monoclinic Ge₂VO₆ (space group C2/c) was studied in DFT-HSE06 (remark: the magnetic order is undecided), where its net moment equals 0.1 μB per atom.

Within DFT-r2SCAN, monoclinic Sc₂Mo₂C₃ (space group C2/m) is found to have a density of 5.79 g/cm³, an energy above competing phases of -65 meV/atom, a cohesive energy of 6.55 eV/atom and a states at Fermi level of 0.32 per eV per atom.

Within r²SCAN0, triclinic Mg₇In₈MoF₄₀ (space group P-1) is found to have a computed band gap of 0.0 eV.

rhombohedral Y₂N (space group R-3m) (non-spin-polarized) was studied in rev-vdW-DF2, where its volume equals 21 Å³ per atom.